DFT results

Formula; Method; Remark; Result
(Y2O3)0.29(SiO2)0.555(MgO)0.155 glass; r2SCAN; a learned potential made the glass; formation energy -3.339 eV/atom
B55H29C8Si8 glass (density 1.583 g/cm³); r²SCAN+rVV10; a learned potential made the glass; "modulus of elasticity 84.628 GPa; mean coordination number (MCN) 5.335; average bond length 1.813 Å; formation energy 0.098 eV/atom; mean normal stress (positive in compression) -1.517 GPa"